Simulation summary

Q: What does hybrid DFT (HSE06) give for a pair made of a Nb atom occupying a Zr lattice site and a Sc atom occupying a Zr lattice site (Nb<sub>Zr</sub>–Sc<sub>Zr</sub>) in monoclinic zirconia (space group P2<sub>1</sub>/c) (charge -1, spin 1/2, about C1 symmetry, nucleus: Zr with 7 O at 2.06 to 2.27 Å, 3.32 Å from the atom with the most spin) (remark: hardly checked against measurements for such a metal; the isotropic part lacks core polarization)?
A: The ⁹¹Zr dipolar hyperfine term T (A∥ = a<sub>iso</sub> + 2T) is -0.39 MHz.